cubic Pt (No. 225), open step edge parallel to [11-2] between (111) terraces, unreconstructed, one layer high, from the vicinal (465) surface with terraces 13.8 Å wide by r2SCAN+rVV10 on rescaled PBEsol geometries (remark: this method missed its lab check; run without spin, though a magnetic state lies lower) -> step formation energy per period 651 meV, step formation energy per length 135.0 meV/Å
cubic Ni (No. 225), A-type step on the (111) surface, unreconstructed, one layer high, from the vicinal (557) surface with terraces 12.0 Å wide by RPBE on rescaled PBEsol geometries (remark: the same calculation in r2SCAN+rVV10 missed its lab check) -> step formation energy per period 358 meV, step formation energy per length 142.7 meV/Å